DFT results

rev-vdW-DF2 gives solid Co(C8H12)(C7H7O) (C8H12 has SMILES CC1=C(C)C(C)=C1C, C7H7O has SMILES CC([O-])=C1C=CC=C1) (molecular crystal, space group P-1, 2 formula units per primitive cell) a crystal density of 1.405 g cm⁻³.

r2SCAN+rVV10 predicts that HfO2:Sr (3.12 cat%) in the monoclinic P21/c phase with compensating V_O on 1.56% of sites (epitaxially strained to the (001) plane of the polar phase at -1% biaxial strain, in its own lowest-energy orientation, single Hf31SrO63 SQS) has a theoretical density of 10.164 g cm⁻³ and an effective frequency of the polar phonons of 350 cm⁻¹.

rev-vdW-DF2 predicts that solid Al2(C2H7N2)2(Me)4 (C2H7N2 has SMILES CN(C)[NH-]) (molecular crystal, space group P-1, 1 formula unit per primitive cell, hypothetical packing copied from the Ga analogue) has a crystal density of 1.066 g cm⁻³ and a lowest optical phonon frequency at q = 0 of 50 cm⁻¹.

r2SCAN+rVV10 gives monoclinic (P21/c) HfO2 with Ti on 6.25% of the cation sites (clamped to the polar phase's (111) plane at -3% biaxial strain, in its own lowest orientation, one quasi-random Hf30Ti2O64 cell) (remark: the monoclinic phase is strongly distorted) a theoretical density of 10.018 g cm⁻³ and an effective frequency of the polar phonons of 312 cm⁻¹.